Calculated properties

When triisobutylaluminium adsorbed on a full inhibitor layer of aniline (bound by aniline → C6H6N* + ½ H2; 5.4 per nm²) on bare Cu(111) surface (at a gas pressure of 10 Pa, in a 1.48 nm² simulation cell) is calculated with transition-state theory on rev-vdW-DF2//r2SCAN+rVV10 (remark: not checked against measurements; with estimated vibrations), the log10 of the equilibrium fractional coverage by the intact molecule, ignoring reactions (250 °C) is -10.3.

We ran transition-state theory on rev-vdW-DF2//r2SCAN+rVV10 on RuO4 adsorbed on rutile SnO₂(110) terminated by 4.7 terminal and 4.7 bridging OH groups per nm² (at a gas pressure of 10 Pa, in a 1.29 nm² simulation cell) (remark: not checked against measurements; sensitive to the slab's thickness) and found that its log10 of the equilibrium fractional coverage by the intact molecule, ignoring reactions (250 °C) is -8.8.

When tetrakis(dimethylamido)hafnium adsorbed on a full inhibitor layer of benzotriazole (bound by benzotriazole + OH* → C6H4N3* + H2O; 4.2 per nm²), less one molecule per cell, on amorphous HfO₂ with 6.7×10¹⁴ OH/cm² (at a gas pressure of 10 Pa, in a 1.19 nm² simulation cell) is calculated with transition-state theory on rev-vdW-DF2//r2SCAN+rVV10 (remark: not checked against measurements; one patch of a glass that a learned potential made; with estimated vibrations), the log10 of the equilibrium fractional coverage by the intact molecule, ignoring reactions (250 °C) is -9.4.

When tetrakis(dimethylamido)hafnium adsorbed on a full inhibitor layer of benzenethiol (bound by PhSH → C6H5S* + ½ H2; 1.9 per nm²), less one molecule per cell, on bare Ru(0001) surface (at a gas pressure of 10 Pa, in a 1.57 nm² simulation cell) is calculated with transition-state theory on rev-vdW-DF2//r2SCAN+rVV10 (remark: not checked against measurements; the inhibitors move aside, over an unknown barrier; with estimated vibrations), the log10 of the equilibrium fractional coverage by the intact molecule, ignoring reactions (250 °C) is 0.0.

We ran transition-state theory on ωB97M-V//r2SCAN+rVV10 on Si(NCO)4 adsorbed on amorphous Si₃N₄ with 4.3×10¹⁴ cm⁻² NH₂ and 4.3×10¹⁴ cm⁻² NH (at a gas pressure of 10 Pa, in a 1.16 nm² simulation cell) (remark: not checked against measurements; one patch of a glass that a learned potential made; the slab has a lower form) and found that its log10 of the equilibrium fractional coverage by the intact molecule, ignoring reactions (250 °C) is -5.9.

When tris(methylcyclopentadienyl)yttrium adsorbed on a full inhibitor layer of (dimethylamino)trimethylsilane (bound by SiMe3(NMe2) + H* → SiC3H9* + C2H7N; 2.8 per nm²), less one molecule per cell, on amorphous SiO₂ with 4.1×10¹⁴ OH/cm² (at a gas pressure of 10 Pa, in a 1.45 nm² simulation cell) is calculated with transition-state theory on HSE06-D3(BJ)//r2SCAN+rVV10 (remark: not checked against measurements; one patch of a glass that a learned potential made; the slab has a lower form; with estimated vibrations), the log10 of the equilibrium fractional coverage by the intact molecule, ignoring reactions (250 °C) is -5.3.

We ran transition-state theory on optB88-vdW//r2SCAN+rVV10 on SiH2I2 adsorbed on a full inhibitor layer of aniline (bound by aniline → C6H6N* + ½ H2; 2.7 per nm²), less one molecule per cell, on bare W(110) surface (at a gas pressure of 10 Pa, in a 1.48 nm² simulation cell) (remark: not checked against measurements; with estimated vibrations) and found that its log10 of the equilibrium fractional coverage by the intact molecule, ignoring reactions (400 °C) is 0.0.

When bis(acetylacetonato)dioxomolybdenum adsorbed on a full inhibitor layer of acetylacetone (enol) (bound by Hacac + OH* → C5H7O2* + H2O; 3.6 per nm²) on amorphous Al₂O₃ with 7.2×10¹⁴ OH/cm² (at a gas pressure of 10 Pa, in a 1.11 nm² simulation cell) is calculated with transition-state theory on r2SCAN+rVV10 (remark: not checked against measurements; crowded by its periodic images; one patch of a glass that a learned potential made; the slab has a lower form; with estimated vibrations), the log10 of the equilibrium fractional coverage by the intact molecule, ignoring reactions (250 °C) is -8.2.

When MoCl5 adsorbed on Si0.5Ge0.5(100)-(2×1), with one H on each dimer atom (1.22 nm² cell, gas at 10 Pa) is calculated with transition-state theory on HSE06-D3(BJ)//r2SCAN+rVV10 (remark: not checked against measurements; one random arrangement of the alloy), the log10 of the equilibrium fractional coverage by the intact molecule, ignoring reactions (250 °C) is -3.1.

We ran transition-state theory on r2SCAN+rVV10 on H2 adsorbed on a full inhibitor layer of octylphosphonic acid (bound by OctPO3H2 → PC8H18O3* + ½ H2; 5.0 per nm²) on bare TiN(100) slab (at a gas pressure of 10 Pa, in a 1.78 nm² simulation cell) (remark: this method missed its lab check on layers' densities and losses) and found that its log10 of the equilibrium fractional coverage by the intact molecule, ignoring reactions (250 °C) is -8.4.

When tetrakis(dimethylamido)hafnium adsorbed on a full inhibitor layer of 3-hexyne (bound by hexyne + H* → C6H11*; 2.8 per nm²) on wurtzite-structure (B4) CoO(0001) with 5.7 bridging OH per nm², standing in for the native oxide of cobalt (at a gas pressure of 10 Pa, in a 1.40 nm² simulation cell) is calculated with transition-state theory on rev-vdW-DF2//r2SCAN+rVV10 (remark: not checked against measurements; this method nearly closes the oxide's gap; with estimated vibrations), the log10 of the equilibrium fractional coverage by the intact molecule, ignoring reactions (250 °C) is -11.4.

When MoO2Cl2 adsorbed on a full inhibitor layer of pyridine (bound by pyridine → C5H4N* + H*; 2.0 per nm²) on a-MoO₃ surface (4.1 OH nm⁻²) representing the native oxide of molybdenum (at a gas pressure of 10 Pa, in a 1.46 nm² simulation cell) is calculated with transition-state theory on HSE06-D3(BJ)//r2SCAN+rVV10 (remark: not checked against measurements; a structure isn't fully relaxed; its electronic state is in doubt; one patch of a glass that a learned potential made; with estimated vibrations), the log10 of the equilibrium fractional coverage by the intact molecule, ignoring reactions (400 °C) is -2.4.

When MoO2Cl2 adsorbed on a full inhibitor layer of aniline (bound by aniline + OH* → C6H6N* + H2O; 3.3 per nm²), less one molecule per cell, on OH-terminated hexagonal La₂O₃(0001) at a coverage of 10.0 OH nm⁻² (at a gas pressure of 10 Pa, in a 1.20 nm² simulation cell) is calculated with transition-state theory on HSE06-D3(BJ)//r2SCAN+rVV10 (remark: not checked against measurements; the slab has a lower form; the surface has many forms, and lower ones may exist; with estimated vibrations), the log10 of the equilibrium fractional coverage by the intact molecule, ignoring reactions (400 °C) is -2.3.

We ran transition-state theory on r2SCAN+rVV10 on MoF6 adsorbed on H/4H-SiC(0001) (one H on every first-layer Si) (at a gas pressure of 10 Pa, in a 0.98 nm² simulation cell) (remark: not checked against measurements; an electron probably moves on adsorption; on the hexagonally stacked one of this polytype's two terraces) and found that its log10 of the equilibrium fractional coverage by the intact molecule, ignoring reactions (250 °C) is -9.7.

When tetrakis(dimethylamido)zirconium adsorbed on a full inhibitor layer of aniline (bound by aniline + OH* → C6H6N* + H2O; 2.3 per nm²), less one molecule per cell, on hydroxylated m-ZrO₂(1̄11) slab carrying 4.5 bridging OH per nm² (at a gas pressure of 10 Pa, in a 1.33 nm² simulation cell) is calculated with transition-state theory on optB88-vdW//r2SCAN+rVV10 (remark: not checked against measurements; with estimated vibrations), the log10 of the equilibrium fractional coverage by the intact molecule, ignoring reactions (250 °C) is -2.0.

We ran transition-state theory on optB88-vdW//r2SCAN+rVV10 on MoCl5 adsorbed on a full inhibitor layer of benzoic acid (bound by PhCOOH → C7H5O2* + ½ H2; 2.0 per nm²) on bare Mo(110) surface (at a gas pressure of 10 Pa, in a 1.54 nm² simulation cell) (remark: not checked against measurements; with estimated vibrations) and found that its log10 of the equilibrium fractional coverage by the intact molecule, ignoring reactions (400 °C) is 0.0.